We ran PET-OMAD-S (machine-learned potential) on a (11-20)-oriented surface of ordered Ga0.75Al0.25P0.25As0.75 [P3m1] (9.9 Å film) and found that its surface formation energy is 0.65 J/m².
When the (10-11) surface of CaTiO3 [R-3] (17.4 Å film) is calculated with PBEsol, the surface formation energy is 0.99 J/m².
We ran PBEsol on a (10-10)-oriented surface of Mg3PdGa2Al3 [P-62m] (17.8 Å film) and found that its surface formation energy is 1.08 J/m².
We ran MACE-MPA-0 (machine-learned potential) on the (100) surface of CuMnBiSe3 [P21/m] (15.1 Å film) (remark: not the ground state) and found that its surface formation energy is 0.12 J/m².
We ran PBEsol on the (0001) surface of Mg3Ga [R-3m] (9.9 Å film) and found that its surface formation energy is 0.65 J/m².
When the (001) surface of Sr3GeO [Pnma] (14.1 Å film) is calculated with r²SCAN (remark: doubtful: the cell's symmetry or starting geometry may have kept it from a lower structure), the surface formation energy is 0.64 J/m².
When the (100) surface of Mg4AgCu [I422] (9.7 Å film) is calculated with EAM (force field), the surface formation energy is 0.57 J/m².
We ran BEEF-vdW on a (010)-oriented surface of Pd4CuSn [C2/m] (8.6 Å film) (remark: doubtful: it includes the strain energy of another functional's geometry) and found that its surface formation energy is 1.31 J/m².
When a (010)-oriented surface of K2PbSSe [P21/m] (4.3 Å film) is calculated with optB88-vdW (remark: doubtful: it includes the strain energy of another functional's geometry), the surface formation energy is 0.30 J/m².
When a (010)-oriented surface of SrLaIr2Ge4 [Amm2] (11.0 Å film) is calculated with optB88-vdW (remark: doubtful: it includes the strain energy of another functional's geometry), the surface formation energy is 1.29 J/m².
When a (001)-oriented surface of Rh8Ni [I4/mmm] (3.8 Å film) is calculated with HSE06 (remark: doubtful: it includes the strain energy of another functional's geometry), the surface formation energy is 2.55 J/m².
When a (11-20)-oriented surface of Ba6NiAu [P-31c] (7.7 Å film) is calculated with PBEsol, the surface formation energy is 0.48 J/m².
When a (110)-oriented surface of Cd2ZnSe3 [Cmc21] (12.3 Å film) is calculated with PBEsol+D3 (remark: doubtful: it includes the strain energy of another functional's geometry), the surface formation energy is 0.53 J/m².
When the (001) surface of VMo2 [I4/mmm] (9.2 Å film) is calculated with HSE06 (remark: doubtful: it includes the strain energy of another functional's geometry), the surface formation energy is 4.08 J/m².
When a (11-20)-oriented surface of CaLa2Ir [R-3m] (6.2 Å film) is calculated with PET-OMAD-S (machine-learned potential), the surface formation energy is 0.78 J/m².
When a (110)-oriented surface of RuFeRhGa [F-43m] (4.2 Å film) is calculated with WC (remark: doubtful: it includes the strain energy of another functional's geometry), the surface formation energy is 2.36 J/m².
When a (001)-oriented surface of SnF3 [Fm-3m] (13.0 Å film) is calculated with PBEsol, the surface formation energy is 0.14 J/m².
We ran PBEsol on a (110)-oriented surface of NbW3Mo2 [Imma] (6.1 Å film) and found that its surface formation energy is 3.76 J/m².
When a (100)-oriented surface of PrMn2Ge2 [I4/mmm] (3.9 Å film) is calculated with PET-OMat-S (machine-learned potential), the surface formation energy is 1.38 J/m².
When a (11-20)-oriented surface of PdNi6 [R-3m] (5.0 Å film) is calculated with MACE-MPA-0 (machine-learned potential), the surface formation energy is 2.18 J/m².
When the (100) surface of MgAg2SiTe4 [I-42m] (9.4 Å film) is calculated with r²SCAN (remark: doubtful: the cells may differ in a second way, such as a distortion that only some of them made, so their differences needn't come from the stated change), the surface formation energy is 0.58 J/m².
When the (11-20) surface of Na2LiCoH6 [P-3m1] (10.0 Å film) is calculated with r²SCAN, the surface formation energy is 0.45 J/m².
We ran r²SCAN on the (001) surface of SnZnO2 [P-1] (4.4 Å film) (remark: doubtful: it includes the strain energy of another functional's geometry) and found that its surface formation energy is 0.32 J/m².
We ran PET-OMat-S (machine-learned potential) on a (110)-oriented surface of WSi [P4/nmm] (11.2 Å film) and found that its surface formation energy is 2.32 J/m².
We ran PBEsol on a (10-10)-oriented surface of C14 Mg2Lu [P63/mmc] (15.4 Å film) and found that its surface formation energy is 0.98 J/m².
We ran PET-OMat-S (machine-learned potential) on a (10-10)-oriented surface of kotulskite (PdTe) [P63/mmc] (3.6 Å film) and found that its surface formation energy is 0.30 J/m².
We ran r²SCAN on a (11-20)-oriented surface of Ti [R-3m] (7.2 Å film) and found that its surface formation energy is 2.02 J/m². When Ti (phase not stated) is measured, the mean surface energy is 1.7 J/m² (high temperature, printed temperature unit doubtful).
When a (10-10)-oriented surface of Mg2Eu [P63/mmc] (5.4 Å film) is calculated with PBEsol, the surface formation energy is 0.72 J/m².
We ran SCAN+rVV10 on a (100)-oriented surface of ordered Hf0.5Ti0.5B2 [I-4m2] (8.0 Å film) (remark: doubtful: it includes the strain energy of another functional's geometry) and found that its surface formation energy is 4.02 J/m².
When the (001) surface of Pd2AsSe [P21/c] (5.7 Å film) is calculated with TM (remark: doubtful: it includes the strain energy of another functional's geometry), the surface formation energy is 0.92 J/m².
We ran PBEsol on a (100)-oriented surface of CrFe5Ni6 [C2/m] (18.2 Å film) (remark: doubtful) and found that its surface formation energy is 2.49 J/m².
We ran PET-MAD-S 1.6 (machine-learned potential) on a (100)-oriented surface of ScRhPtSn [I-4m2] (6.3 Å film) and found that its surface formation energy is 1.37 J/m².